Computed values

## Cu3Ni2 (C2/m, #12), (001) surface, 8.0 Å film
DFT (PBE) results
surface formation energy: 2.26 J/m^2

## ordered Sb2Se0.5S0.5Te2 (P1, #1), I-for-Te substitution (I_Te) (site 1 of 4), 1 in 12
RPBE results
remark: doubtful: it includes the strain energy of another functional's geometry
energy of substitution: 0.17 eV

## LaB4C2 (P4/mmm, #123), neutral antisite B on the C sublattice (B_C), 28-atom cell, from the pure elements
DFT-LDA results
formation energy E_f: -2.31 eV

## niobium diselenide (P6_3/mmc, #194), two-dimensional crystal, 2 layers
DFT (PBE) results
remark: doubtful
work function Φ: 5.63 eV